Computed values

1. CaGe2La2Pt (#12): a learned potential, on a structure that the potential relaxed and DFT didn't volume after relaxation with a machine-learning interatomic potential instead of DFT 25.56 Å³ per atom, ΔEf with both energy and relaxation from an ML potential instead of DFT -0.881 eV atom⁻¹, energy relative to competing phases from a machine-learning potential, on a geometry optimized with the potential but not with DFT 68 meV atom⁻¹
2. Si, doped with 10^19.4 cm⁻³ Ga, grown at 1200 °C with 10^−3.5 bar of hydrogen: VASP (PBEsol with hybrid band edges) log10 of the hole concentration in cm⁻³ 19.40, log₁₀ of the solubility C_sol in cm⁻³ 20.04, supersaturation Δμ -0.331 eV
3. CuLaSi (#194): r2SCAN density 5.94 g/cc, energy above the lowest-energy combination of other phases -42 meV atom⁻¹, atomisation energy per atom 4.84 eV atom⁻¹, electronic DOS g(EF) 0.28 per eV per atom
4. AgNbS6Ti2 (#148): r2SCAN+rVV10 mean atomic volume 19 Å³ per atom
5. ScAlTeO6 (P312): LDA total magnetic moment per atom 0.0 μB per atom
6. S5Zn6 (#119): DD-RSH-CAM with spin-orbit coupling computed band gap 2.8 eV
7. NbSe2Br2 (P-1): HSE06 computed direct band gap 1.91 eV
8. Ca4GeN4 (#218): HSE06 computed direct band gap 3.80 eV
9. Mg2V2O7 (C2/m): r2SCAN energy gain on self-trapping of an excess electron 0.72 eV, energy of the self-trapped electron level below the conduction band edge 1.65 eV
10. BaO6PbTi2 (#25): r2SCAN mean atomic volume 13 Å³ per atom
11. Ge3La3Sc2 (#123): r2SCAN density 5.37 g/cc, energy above the lowest-energy combination of other phases 51 meV atom⁻¹, atomisation energy per atom 4.78 eV atom⁻¹, electronic DOS g(EF) 0.78 per eV per atom
12. orthorhombic CaH2: r2SCAN enthalpy of formation -0.7 eV atom⁻¹; vs experiment: formation enthalpy -181.5 kJ/mol (orthorhombic)
13. Cs2TiO3 (Cmcm): r2SCAN+rVV10 mean atomic volume 23 Å³ per atom
14. Cu4Ge4Sc3 (#71): r2SCAN total magnetic moment per atom 0.0 μB per atom
15. Ba3NP (#14): r2SCAN+rVV10 density 5.13 g/cc, atomisation energy per atom 4.00 eV atom⁻¹
16. BaLa2O7Sc2 (#136): r2SCAN density 5.85 g/cc, energy above the lowest-energy combination of other phases -25 meV atom⁻¹, atomisation energy per atom 6.84 eV atom⁻¹
17. TiN: the TiN(001) surface with 1 Hf, 1 N and 2 H added, structure 93dc1a: our DFT code (PBEsol) energy relative to the initial configuration -4.98 eV
18. O6Se4Th5 (#139): r2SCAN total magnetic moment per atom 0.0 μB per atom
19. perovskite F3KMg: r2SCAN enthalpy of formation -3.6 eV atom⁻¹
20. ISnY (#129): r2SCAN+rVV10 mean atomic volume 29 Å³ per atom
21. Al3B2LiO8 (#14), H_i center: r2SCAN binding energy for single-H insertion -3.50 eV, volume change on inserting one H atom 3.7 Å^3, ΔM_tot of the cell on adding one H atom 1 μ_B
22. WS2: monolayer WS2 with 3 S removed, structure 6efcfe: our DFT code (PBEsol) energy relative to the initial configuration -0.12 eV
23. AsInO4 (#88): r2SCAN+rVV10 mh* along the heaviest direction 13.26 m_0, VB1–VB2 splitting at the VBM 0.45 eV, minimum interband spacing to the next-higher band over near-edge electron states 4.03 eV, closest approach in energy of the top valence band to the next lower band around the VBM 0.00 eV
24. AlKTe2 (#15): HSE06 computed band gap 2.8 eV